Zn2GeO4 (R-3), on the r2SCAN structure by HISS → theoretical least direct gap 5.09 eV; vs expt.: band gap = 4.68 eV